Calculations on In on Si's site next to Sn on Si's site in diamond cubic Si (Fd-3m) (charge 0, spin 1/2, about C3v symmetry, nucleus: Si with 4 Si at 2.35 to 2.36 Å, 5.86 Å from the atom with the most spin, mean of 3 alike) with r2SCAN on HSE06 geometries (remark: the isotropic part lacks core polarization) yield an isotropic ²⁹Si hyperfine coupling a of -7.91 MHz and an axial ²⁹Si hyperfine coupling b (A∥ = a + 2b) of -2.08 MHz.